Calculated properties

1. Li₂SnSe₂Cl₂ (space group R3̄m): DFT (r2SCAN) volume 25.8 Å³ per atom
2. Be₅PtTe₆ (space group P4̄m2): DFT (r2SCAN) volume 23.3 Å³ per atom
3. CuBeSi₃ (space group Pmm2), non-spin-polarized: DFT (r2SCAN) volume 15.9 Å³ per atom
4. ordered PbHf₀.₂₅Ti₀.₇₅O₃ (space group I4mm): DFT (r2SCAN) volume 13.3 Å³ per atom
5. In2ZrSe3 (space group P21/m): r²SCAN+rVV10 volume 27.1 Å³ per atom
6. Te₃S (space group P3₁21): r²SCAN+rVV10 volume 31.4 Å³ per atom
7. Ge₄Si₃H₂Se₃Cl₆ (space group P2₁/c): r²SCAN+rVV10 volume 25.2 Å³ per atom
8. magnesium orthotellurate (space group Ia3̄): DFT (r2SCAN) volume 10.9 Å³ per atom